DFT results

Within DFT (r2SCAN), Ga₃Zn₄PdY₂ in P4̄m2 is found to have a shear modulus of 35.7 GPa, a Young's modulus of 95.0 GPa, a Poisson ratio of 0.33, a density of 7.00 g/cm³, a hydrostatic bulk modulus of 92.9 GPa and a universal anisotropy index of 0.20. SnPdS₄ in C2/m was studied in r²SCAN+rVV10, where its shear modulus equals 27.3 GPa, its Young's modulus equals 68.1 GPa, its Poisson ratio equals 0.25, its density equals 4.74 g/cm³, its hydrostatic bulk modulus equals 35.0 GPa and its universal anisotropy index equals 3.8. Within DFT (r2SCAN), Ir₂ScSi in Cmcm is found to have a shear modulus of 80.2 GPa, a Young's modulus of 214 GPa, a Poisson ratio of 0.34, a density of 12.4 g/cm³, a hydrostatic bulk modulus of 215 GPa and a universal anisotropy index of 1.1. Within DFT (r2SCAN), PdNi₃TiZr₂As₄ in Pm is found to have a shear modulus of 60.1 GPa, a Young's modulus of 158 GPa, a Poisson ratio of 0.31, a density of 7.53 g/cm³, a hydrostatic bulk modulus of 140 GPa and a universal anisotropy index of 0.15. ZnMo2O4 in P-1 was studied in r²SCAN+U, where its shear modulus equals 52.6 GPa, its Young's modulus equals 142 GPa, its Poisson ratio equals 0.35, its density equals 5.97 g/cm³, its hydrostatic bulk modulus equals 149 GPa and its universal anisotropy index equals 0.96. Within DFT (r2SCAN), Y₅Lu₁₁O₂₄ in P1 is found to have a shear modulus of 71.7 GPa, a Young's modulus of 187 GPa, a Poisson ratio of 0.30, a density of 8.04 g/cm³, a hydrostatic bulk modulus of 159 GPa and a universal anisotropy index of 0.09. Within DFT (r2SCAN), BaSrSn2 in Cmcm is found to have a shear modulus of 22.6 GPa, a Young's modulus of 55.2 GPa, a Poisson ratio of 0.22, a density of 5.18 g/cm³, a hydrostatic bulk modulus of 31.9 GPa and a universal anisotropy index of 0.28. Within DFT (r2SCAN), ZnZr₃Hf₃Sb₂ in P6̄2m is found to have a shear modulus of 70.9 GPa, a Young's modulus of 178 GPa, a Poisson ratio of 0.26, a density of 9.62 g/cm³, a hydrostatic bulk modulus of 121 GPa and a universal anisotropy index of 0.16. Within DFT (r2SCAN), Hf2PdH2 in I4/mmm is found to have a shear modulus of 33.3 GPa, a Young's modulus of 93.1 GPa, a Poisson ratio of 0.40, a density of 12.4 g/cm³, a hydrostatic bulk modulus of 151 GPa and a universal anisotropy index of 1.6. SnAuHo in P6₃mc was studied in DFT (r2SCAN), where its shear modulus equals 47.5 GPa, its Young's modulus equals 121 GPa, its Poisson ratio equals 0.27, its density equals 11.5 g/cm³, its hydrostatic bulk modulus equals 85.6 GPa and its universal anisotropy index equals 0.26. Within r²SCAN+rVV10, Bi₂Ba₂O₂Te₃ in C2/m is found to have a shear modulus of 21.4 GPa, a Young's modulus of 53.6 GPa, a Poisson ratio of 0.26, a density of 6.82 g/cm³, a hydrostatic bulk modulus of 35.7 GPa and a universal anisotropy index of 0.44. Cu₂Y₂O₂TeSe in P4mm was studied in DFT (r2SCAN), where its shear modulus equals 35.6 GPa, its Young's modulus equals 93.9 GPa, its Poisson ratio equals 0.32, its density equals 6.46 g/cm³, its hydrostatic bulk modulus equals 84.7 GPa and its universal anisotropy index equals 1.0. Within DFT (r2SCAN), IrBiO₄ in C2/c is found to have a shear modulus of 67.0 GPa, a Young's modulus of 167 GPa, a Poisson ratio of 0.24, a density of 10.4 g/cm³, a hydrostatic bulk modulus of 97.7 GPa and a universal anisotropy index of 1.9. Ru₂MgY₃ in P4/mmm was studied in DFT (r2SCAN), where its shear modulus equals 34.3 GPa, its Young's modulus equals 88.2 GPa, its Poisson ratio equals 0.28, its density equals 6.04 g/cm³, its hydrostatic bulk modulus equals 64.7 GPa and its universal anisotropy index equals 0.61. ZnTi₄Zr in P4/mmm was studied in DFT (r2SCAN), where its shear modulus equals 41.6 GPa, its Young's modulus equals 111 GPa, its Poisson ratio equals 0.33, its density equals 5.44 g/cm³, its hydrostatic bulk modulus equals 110 GPa and its universal anisotropy index equals 2.3. Within DFT (r2SCAN), ZnZrHf₂N in Cmcm is found to have a shear modulus of 98.1 GPa, a Young's modulus of 243 GPa, a Poisson ratio of 0.24, a density of 10.6 g/cm³, a hydrostatic bulk modulus of 155 GPa and a universal anisotropy index of 0.11. AlZn₄Ba₂Si₃ in P4̄m2 was studied in DFT (r2SCAN), where its shear modulus equals 39.0 GPa, its Young's modulus equals 97.2 GPa, its Poisson ratio equals 0.25, its density equals 5.17 g/cm³, its hydrostatic bulk modulus equals 63.8 GPa and its universal anisotropy index equals 0.12. Within r²SCAN+rVV10, InMg₂AgSe₄ in I4̄2m is found to have a shear modulus of 14.5 GPa, a Young's modulus of 39.9 GPa, a Poisson ratio of 0.37, a density of 4.55 g/cm³, a hydrostatic bulk modulus of 51.9 GPa and a universal anisotropy index of 1.2. CuRu₂Sc₃ in P4/mmm was studied in DFT (r2SCAN), where its shear modulus equals 55.4 GPa, its Young's modulus equals 145 GPa, its Poisson ratio equals 0.31, its density equals 6.70 g/cm³, its hydrostatic bulk modulus equals 126 GPa and its universal anisotropy index equals 0.18. Ag₃Ho₂CsTe₅ in Cmcm was studied in r²SCAN+rVV10, where its shear modulus equals 19.8 GPa, its Young's modulus equals 50.9 GPa, its Poisson ratio equals 0.28, its density equals 7.02 g/cm³, its hydrostatic bulk modulus equals 39.0 GPa and its universal anisotropy index equals 0.29. Within DFT (r2SCAN), FeNiP in P-62m is found to have a shear modulus of 77.9 GPa, a Young's modulus of 203 GPa, a Poisson ratio of 0.30, a density of 7.16 g/cm³, a hydrostatic bulk modulus of 169 GPa and a universal anisotropy index of 0.05. Within DFT (r2SCAN), Mn₂Y₅C₇ in Cmmm is found to have a shear modulus of 67.2 GPa, a Young's modulus of 167 GPa, a Poisson ratio of 0.24, a density of 5.34 g/cm³, a hydrostatic bulk modulus of 107 GPa and a universal anisotropy index of 1.7. Within DFT (r2SCAN), Zn₂Si₂AsP₃ in C2 is found to have a shear modulus of 56.9 GPa, a Young's modulus of 141 GPa, a Poisson ratio of 0.24, a density of 3.77 g/cm³, a hydrostatic bulk modulus of 89.3 GPa and a universal anisotropy index of 0.49. Li4PdSnO6 in C2 was studied in DFT (r2SCAN), where its shear modulus equals 59.3 GPa, its Young's modulus equals 150 GPa, its Poisson ratio equals 0.26, its density equals 5.09 g/cm³, its hydrostatic bulk modulus equals 103 GPa and its universal anisotropy index equals 1.1.